hexagonal gallium nitride, iron atom occupying a gallium lattice site next to an arsenic atom occupying a nitrogen lattice site, q = -1, S = 2, approximate C1 symmetry by PBEsol on HSE06 geometries -> net spin on all the As atoms 0.09 electrons, net spin on all the Fe atoms 3.25 electrons, net spin on all the Ga atoms 0.17 electrons, net spin on all the N atoms 0.49 electrons
Si at the Ru(0001)/Ti(0001) coincidence interface, A = 1.01 nm² per solute, coincidence lattice of 16:13 surface meshes, azimuthal rotation 13.9°, Ti strained by 2.2% and 2.2% by DFT-PBEsol (remark: the same calculation in r2SCAN missed its lab check; an idealized interface, with no sites tried inside the Ti; a lower structure may exist; the conductor would break within itself first) -> Rice-Wang change in the work of separation per solute atom (negative if embrittling) (solute on the Ti fracture surface) 0.54 eV
carbon on the oxygen site near the interface of a-Al2O3 on a-In3GaZn2O8, d_int = 0.3 Å (in a-Al2O3, from interface #1) by DFT-r2SCAN (remark: one site in one model; a metastable level in HSE06; includes a wider rearrangement of the stack; the same calculation in HSE06 missed its lab check) -> transition level above valence band of amorphous In3GaZn2O8 (+3/+2) 1.09 eV
the reaction SiCl2OCH3* → CH3O* + SiCl2* on Si-terminated ZrSi2(021) (axes c < a < b) by harmonic transition-state theory on rev-vdW-DF2 (remark: this method missed its lab check on barriers) -> log10 of the forward rate constant in s⁻¹ (200 °C) 2.9, log10 of the forward rate constant in s⁻¹ (300 °C) 4.5, log10 of the forward rate constant in s⁻¹ (400 °C) 5.7, log10 of the backward rate constant in s⁻¹ (300 °C, per site at unit coverages) 2.2
fluorinated monoclinic ZrO2(-111) surface at a F coverage of 18.0 nm⁻², reaction Zr(HCOO)4* → Zr vacancy + Zr(HCOO)4(g) at a top Zr atom (originally bonded to 6 F; already out on the surface, 6.4 Å from its lattice site), rebuilt surface structure, A_cell = 1.33 nm² by r2SCAN+rVV10 (remark: not checked against measurements; the last uptake includes an O atom's return to its site; the surface has many rebuilt forms, and lower ones may exist; the surface is metastable, as it has a lower form) -> desorption energy of the etch product 4.15 eV
free-standing 2H-MoTe2 monolayer with Nb at the Te site by dielectric-dependent range-separated hybrid r2SCAN (remark: the defect holds the carrier little better than the perfect sheet does; such values missed their lab check) -> transition level above valence band (-1/-2) 2.12 eV, transition level below conduction band (-1/-2) -0.22 eV, transition level relative to the vacuum level (-1/-2) -3.28 eV
amorphous In-Ga-Zn oxide (In:Ga:Zn = 5:1:6), Zn atom (with a share of the trapped electrons; neighbours O at 2.05, 2.13 and 2.17 Å; nearest metal Zn at 2.60 Å; 1.56 Å from the defect) at an O vacancy (charge 0; the missing O was bonded to 4 Zn; nearest metals Zn at 1.5 Å, Zn at 1.6 Å, Zn at 1.7 Å, Zn at 2.9 Å and Zn at 3.2 Å) by HSE06 ΔSCF on r2SCAN geometries (remark: not checked against measurements; a learned potential made the glass) -> core-level Zn 2p binding-energy shift (relative to its element's mean in the defect-free film) 0.23 eV
Li_Al at the 180° (10-10) domain wall in wurtzite AlN, zigzag inversion domain wall IDB*, defect charge -2, one defect in every 185 Å² of wall plane, wall held planar throughout its motion by PBEsol on r2SCAN+rVV10 geometries (remark: not checked against measurements; uncorrected for its images' field, which can attract the wall) -> barrier for the wall to step through the defect (easier direction) 4.398 eV, barrier for the wall to step through the defect (harder direction) 4.834 eV, highest overall climb for the wall to pass the defect (easier direction) 5.854 eV, highest overall climb for the wall to pass the defect (harder direction) 5.854 eV
a shorted capacitor of polar (Pca21) Hf0.5Zr0.5O2 (001) between Ti-ended TiN(111) electrodes, 8 cation planes thick, ordered alloy, rock-salt TiN strained to fit the film, abrupt single-domain model, polarization counted from cubic fluorite, with 1/2 O removed and 1/2 F added for each outermost cation at its top interface, polarized toward the top interface by LDA on r2SCAN+rVV10 geometries (remark: not checked against measurements; the reference film became distorted at an interface) -> shift of the top interface's electron barrier from the stoichiometric interface's 0.34 eV
initially bare amorphous HfO2, then modified (added HCl: 0.8 per nm²), recoil ejection of HfCl from the surface, kick along the outward normal to the group HfCl as a whole, which has 5 Hf-O bonds to the surface and whose Hf lies 2.21 Å below the highest atom, 1.19 nm² cell at 0 K by PBEsol on r2SCAN geometries (remark: not checked against measurements; a learned potential made the glass) -> frozen-atom removal energy (to take neutral HfCl far away with every atom frozen) 19.33 eV
anatase TiO2(001) with a terminal hydroxyl coverage of 4.7 OH/nm², reaction O-H* + Ti(NEtMe)4 → O-Ti(NEtMe)3* + HNEtMe (first ligand exchange), periodic surface cell, 1.28 nm² by r2SCAN+rVV10 (remark: this method missed its lab check on barriers; no saddle was found) -> activation barrier (from the start of the path) 0.00 eV, overall barrier (largest rise from any state to a later one, desorption included) 0.18 eV
MoO2I2 on Mo(110) with 3.6 preadsorbed C2H5 per nm², cell cross-section 1.12 nm^2 by optB88-vdW//rev-vdW-DF2 (remark: the same calculation in rev-vdW-DF2 missed its lab check on clean surfaces) -> adsorption energy (negative if bound) -5.26 eV
perovskite BaTiO3 with 1 Ca for Ba and 1 Zr for Ti in 8 formula units, one quasi-random cell, stress-free, space group R3m, pseudocubic axes a ≤ b ≤ c by DFT (LDA) (remark: not checked against measurements) -> lattice constant a 3.965 Å, lattice constant b 3.965 Å, lattice constant c 3.965 Å, volume per formula unit 62.33 Å³, mean bond angle at the anions that join octahedra 173.0 degrees, largest deviation of a cell angle from 90° 0.2 degrees
θ-aluminum oxide (C2/m), silicon atom occupying an aluminum lattice site next to a gallium atom occupying an aluminum lattice site, charge 0, spin 1/2, on the Al site with 4 O at a mean 1.77 Å and the Al site with 4 O at a mean 1.77 Å, about C1 symmetry, nucleus: Al with 6 O at 1.80 to 2.02 Å, 3.28 Å from the atom with the most spin by DFT-HSE06 (remark: this charge is never the stable one) -> quadrupole coupling eQVzz/h of ²⁷Al -6.89 MHz, field-gradient asymmetry η 0.67, net spin on the atom (in its Voronoi cell) 0.015 electrons, net s spin on the atom (in its PAW sphere) 0.008 electrons, net p spin on the atom (in its PAW sphere) 0.007 electrons, net d spin on the atom (in its PAW sphere) 0.003 electrons
amorphous InGaZnO4 cooled from the melt at 3 K/ps, O atom (neighbours Ga at 1.84 Å (which has 4 O), Zn at 2.02 Å (4 O), In at 2.18 Å (5 O), Zn at 2.20 Å (5 O)), quenched, defect-free, sample ID 5, 1 eV broadening applied, energy calibrant: measured ZnO peak by LAK with a full core hole on r2SCAN geometries (remark: such values missed their lab check; a learned potential made the glass) -> onset of the O K-edge absorption (where the cross-section reaches 0.25 Mb) 531.90 eV, centroid of the O K-edge absorption (over 528 to 548 eV) 538.36 eV, peak energy of the O K-edge absorption (1st of 2 peaks) 535.7 eV, peak energy of the O K-edge absorption (2nd of 2 peaks) 540.2 eV
rutile germania (P42/mnm), nitrogen atom occupying an oxygen lattice site next to a nitrogen atom occupying an oxygen lattice site, energetically preferred configuration in each charge state by DFT-HSE06 (remark: not checked against measurements) -> lowest principal value of the elastic dipole (positive if it expands the crystal) (charge +2, Fermi level at the valence band top) 12.8 eV, middle principal value of the elastic dipole (positive if it expands the crystal) (charge +2, Fermi level at the valence band top) 17.4 eV, highest principal value of the elastic dipole (positive if it expands the crystal) (charge +2, Fermi level at the valence band top) 26.7 eV
clean MgO(100), reaction AlMe3 → AlMe2* + Me* (dissociative adsorption), periodic surface cell, 1.41 nm² by HSE06-D3(BJ)//r2SCAN+rVV10 (remark: r2SCAN+rVV10 missed its lab check on barriers) -> activation barrier (from the adsorbed state) 2.13 eV, transition-state energy (relative to the separated reactants) -0.18 eV, reverse barrier 0.06 eV
β-gallium(III) oxide (C2/m), sulfur atom occupying an oxygen lattice site, charge +3, spin 1/2, on the O site with 3 Ga at a mean 1.91 Å, about C1 symmetry, nucleus: S with 1 O at 1.58 Å and 2 Ga at 2.36 to 2.51 Å, part of the defect and with the most spin by DFT-HSE06 (remark: this charge is never the stable one; the isotropic part lacks core polarization) -> principal ³³S hyperfine value (smallest in size) -36.0 MHz, principal ³³S hyperfine value (middle in size) -39.5 MHz, principal ³³S hyperfine value (largest in size) 164 MHz
unsupported (101) nanosheet comprising 6 cationic layers of t-ZrO2 (P42/nmc), 3.6 × 3.6 × 5.2 Å indexing cell, p(1×2), bare, 2 La_Zr with 1 V_O per 91 Å² cell, surface-cation-layer dopants by r2SCAN on r2SCAN+rVV10 geometries (remark: not checked against measurements) -> solution energy (taking up hexagonal La2O3 and giving off monoclinic ZrO2) -1.365 eV per La, change on doping in the vacuum-level step (face near the dopants minus far face) -0.67 eV
the intermediate in the aqueous cleavage of the Si-O bond of Si(CH3)(OH)2-OSiH3 (a cluster model of a low-k organosilicate) by H3PO4, 2 further explicit waters, etchant at 1 mol/L, associative path; at this point: adduct by B3LYP-D4/C-PCM -> Si-O distance (bond to the leaving group) 1.644 Å
β-silicon nitride (P63/m), phosphorus atom occupying a nitrogen lattice site, N site (Wyckoff 6h), charge state -2, off-centre P, phonon scattering by free carriers excluded, averaged over directions by r2SCAN + T-matrix and Boltzmann transport (remark: this method missed its lab check on dopants that give free carriers; the defect's scattering is probably a little low; this method makes the pure crystal's conductivity far too high) -> lattice thermal conductivity at 300 K (1e17 defects/cm³) 204 W/(m K), lattice thermal conductivity at 300 K (1e18 defects/cm³) 198 W/(m K), lattice thermal conductivity at 300 K (1e19 defects/cm³) 161 W/(m K), lattice thermal conductivity at 300 K (1e20 defects/cm³) 81.1 W/(m K), lattice thermal conductivity at 300 K (1e21 defects/cm³) 33.5 W/(m K)
Ru replacing Si at the coincidence heterointerface of the tetragonal polymorph of MoSi2, (110) face, and the Ti-terminated (111) face of TiN, A = 0.71 nm² per solute, coincidence lattice of 4:9 surface meshes, azimuthal rotation 0.1°, TiN strained by 0.9% and 0.6% by RPBE (remark: the same calculation in r2SCAN missed its lab check; an idealized interface, with no sites tried inside the TiN; the conductor would break within itself first) -> Rice-Wang change in the work of separation per solute atom (negative if embrittling) (solute on the TiN fracture surface) 0.26 eV
Ge:V (Fd-3m, [V] = 6.8×10²⁰ cm⁻³, 1.56% of Ge sites), neutral dopants arranged periodically, fixed undoped r2SCAN cell, without spin-orbit interaction, Ec evaluated at L by LAK on r2SCAN geometries (remark: not checked against measurements) -> energy of the conduction valley at Γ relative to the band edge (undoped host) 0.032 eV, change on doping in the energy of the conduction valley at Γ relative to the band edge 0.009 eV, energy of the conduction valley at 0.81 of the way from Γ to X relative to the band edge (undoped host) 0.301 eV, change on doping in the energy of the conduction valley at 0.81 of the way from Γ to X relative to the band edge 0.008 eV
Ga dangling-bond site backed by three N and substituted with Ge, near the interface of SiO2 on the polar orientations of GaN, 0.6 Å inside GaN from interface 1, SiO2/GaN on the (0001) Ga face by HISS (remark: one site in one model; a metastable level in HSE06; the carrier is trapped on other atoms nearby; the same calculation in HSE06 missed its lab check) -> transition level above valence band of GaN (0/-1) 3.97 eV